rVV10 run on Ge8S3Se4Te (Pm, no. 6), V_S^0 (site 2 of 3), 32-atom cell, from the pure elements finished: energy of formation = 2.3 eV
PBEsol run on HgZnSe2 (P3m1), neutral Se vacancy (site 6 of 8), 48-atom cell, from the pure elements finished: energy of formation = 2.1 eV
PBEsol run on Fe2Co3Pd3 (P-4m2), neutral Pd vacancy (next to 4 Co, 4 Fe and 4 Pd), 32-atom cell, from the pure elements finished: energy of formation = 2.0 eV
PBEsol run on Si3CGe2 (Cm, no. 8), V_C^0, 36-atom cell, from the pure elements finished: energy of formation = 0.6 eV
TPSS run on In2GaP3 (Pmn2_1, no. 31), P_i^0, 24-atom cell, from the pure elements (remark: doubtful: it includes the strain energy of another functional's geometry) finished: energy of formation = 2.9 eV
r2SCAN run on Mg5Zn3O8 (P2/m, no. 10), V_O^0 (site 2 of 4), 32-atom cell, from the pure elements finished: energy of formation = 5.8 eV
PBEsol run on Sr2YAsO6 (R-3, no. 148), Li_i^0, 30-atom cell, from the pure elements finished: energy of formation = 2.0 eV
HSE06 run on Cd2Hg3Zn2Te7 (Cm, no. 8), V_Te^0 (site 3 of 7), 42-atom cell, from the pure elements (remark: doubtful: it includes the strain energy of another functional's geometry) finished: energy of formation = 2.0 eV